First-principles data

r2SCAN+rVV10 run on (11-20)-oriented Li3SrCuTe3 surface (R3m) finished: surface formation energy = 0.51 J/m²
r²SCAN run on (01-11)-oriented Ca2HfH8 surface (P-3m1) (remark: perhaps lowered by a distortion) finished: surface formation energy = 0.08 J/m²
r2SCAN+rVV10 run on (10-1)-oriented CsRbKAuPb3Sn surface (Pc) finished: surface formation energy = 0.29 J/m²
r²SCAN run on (110)-oriented TaNb3Mn8Sn4 surface (Pm-3m) finished: surface formation energy = 1.40 J/m²